Computed values

amorphous SiO2 surface bearing 4.1 OH groups per nm², reaction O-H* + Al(iBu)3 → O-Al(iBu)2* + isobutane (Al(iBu)3 = triisobutylaluminium), in-plane cell area 1.45 nm²
functional: HSE06-D3(BJ)//r2SCAN+rVV10
remark: r2SCAN+rVV10 missed its lab check on barriers; one patch of a glass that a learned potential made; the reference surface relaxed to a lower form; the slab has a lower form
transition-state energy (relative to the separated reactants): -1.10 eV

clean Ru(0001), reaction [C4H7O2]* + HfCp(NMe2)3 → NMe2* + [C4H7O2]Hf(C5H5)(NMe2)2* (HfCp(NMe2)3 = (cyclopentadienyl)tris(dimethylamido)hafnium) at a full inhibitor layer of butanoic acid (bound by nPrCOOH → C4H7O2* + ½ H2; 6.3 per nm²), less one molecule per cell,, in-plane cell area 1.57 nm²
functional: optB88-vdW//r2SCAN+rVV10
remark: not checked against measurements; a structure isn't fully relaxed; a surface atom is drawn up, over an unknown barrier; from a constrained structure, not a true saddle; its electronic state is in doubt
transition-state energy (relative to the separated reactants): 5.82 eV
activation barrier (from the adsorbed state): 6.66 eV

clean W(110), reaction [C2H3O2]* + HfCp(NMe2)3 → NMe2* + [C2H3O2]Hf(C5H5)(NMe2)2* (HfCp(NMe2)3 = (cyclopentadienyl)tris(dimethylamido)hafnium) at a full inhibitor layer of acetic acid (bound by AcOH → C2H3O2* + ½ H2; 7.4 per nm²), in-plane cell area 1.48 nm²
functional: optB88-vdW//r2SCAN+rVV10
remark: not checked against measurements; from a constrained structure, not a true saddle
transition-state energy (relative to the separated reactants): 7.48 eV
activation barrier (from the adsorbed state): 8.27 eV

amorphous Si3N4 film surface with NH2 and NH site densities of 4.3 and 4.3 nm⁻², respectively, reaction Ru(chd)(CO)3 → Ru(chd)(CO)2* + CO (Ru(chd)(CO)3 = tricarbonyl(1,3-cyclohexadiene)ruthenium) at a full inhibitor layer of acetylacetone (enol) (bound by Hacac + NH2* → C5H7O2* + NH3; 3.4 per nm²), less one molecule per cell,, in-plane cell area 1.16 nm²
functional: ωB97M-V//r2SCAN+rVV10
remark: not checked against measurements; a lower path may exist; from a constrained structure, not a true saddle; its edge-sharing tetrahedra may be unusually reactive; one patch of a glass that a learned potential made; the slab has a lower form
transition-state energy (relative to the separated reactants): 1.27 eV
activation barrier (from the adsorbed state): 2.13 eV
shift of the transition-state energy by the inhibitor (inhibited less uninhibited surface, each at its best site): 0.51 eV

amorphous Al2O3 surface bearing 7.2 OH groups per nm², reaction [C5H9O2]* + MoCl5 → Cl* + [C5H9O2]MoCl4 at a full inhibitor layer of pivalic acid (bound by tBuCOOH + OH* → C5H9O2* + H2O; 3.6 per nm²), less one molecule per cell,, in-plane cell area 1.11 nm²
functional: rev-vdW-DF2//r2SCAN+rVV10
remark: not checked against measurements; from a constrained structure, not a true saddle; one patch of a glass that a learned potential made; the slab has a lower form
transition-state energy (relative to the separated reactants): 0.42 eV
activation barrier (from the adsorbed state): 1.13 eV

organosilicate glass (SiCOH) with 25% of the bridging O atoms replaced by CH2 (Si32C16O48H32 supercell), reaction Si-C + NH3 → Si-NH2 + H-C of one molecule with one Si-C bond, attack at the Si of one SiO3C1 unit, 1.84 Å bond picked for low final-state energy, leaving C attached to 2 H and 2 Si at 106°, 111° and 117° to this bond
functional: PBE0-D3(BJ) on r2SCAN+rVV10 geometries
remark: barely checked against measurements; the glass is a bond-switching model; probably about 0.2 eV too low, to judge by coupled cluster on molecules
transition-state energy (relative to the free gas and the empty glass): 1.86 eV
activation barrier (from the molecule's lowest state beside the bond): 2.33 eV

clean TiN(100), reaction MoCl5 → MoCl4* + Cl* at a full inhibitor layer of butyltrihydroxysilane (bound by Si(nBu)(OH)3 → SiC4H11O3* + ½ H2; 5.6 per nm²), less one molecule per cell,, in-plane cell area 1.78 nm²
functional: rev-vdW-DF2//r2SCAN+rVV10
remark: not checked against measurements; an unconfirmed saddle
transition-state energy (relative to the separated reactants): -0.57 eV
shift of the transition-state energy by the inhibitor (inhibited less uninhibited surface, each at its best site): 4.25 eV

amorphous HfO2 surface bearing 6.7 OH groups per nm², reaction O-[C3H9Si]* + HfCp2Cl2 → O-Hf(C5H5)2Cl* + [C3H9Si]Cl (HfCp2Cl2 = dichlorobis(cyclopentadienyl)hafnium) at a full inhibitor layer of (dimethylamino)trimethylsilane (bound by SiMe3(NMe2) + H* → SiC3H9* + C2H7N; 2.5 per nm²), in-plane cell area 1.19 nm²
functional: optB88-vdW//r2SCAN+rVV10
remark: not checked against measurements; a higher saddle may lie on the way; an unconfirmed saddle; one patch of a glass that a learned potential made
transition-state energy (relative to the separated reactants): 2.48 eV
activation barrier (from the adsorbed state): 3.52 eV